First-principles data

formula & symmetry & case & method & remark & ideal biaxial strength (first maximum of the true stress) [GPa] & nominal equibiaxial strain at the stress maximum [%] & ideal biaxial strength normalised to the biaxial modulus (σ$_{max}$/M) \\
\hline
AlAs & F$\bar{4}$3m, no. 216 & (111) equi-biaxial tensile straining with free Poisson relaxation perpendicular to the plane & r2SCAN meta-GGA & not checked against measurements & 14.6 & 20 & 0.084 \\
CdTe & F$\bar{4}$3m, no. 216 & (110) equi-biaxial tensile straining with free Poisson relaxation perpendicular to the plane & r2SCAN meta-GGA & not checked against measurements; in r2SCAN an instability sets in before the peak & 6.46 & 16 & 0.098 \\